Simulation summary

formula  space group  theory  formation energy [eV/atom]
Fe3PtB2  Fmm2  PET-OMat-S (machine-learned potential)  -0.2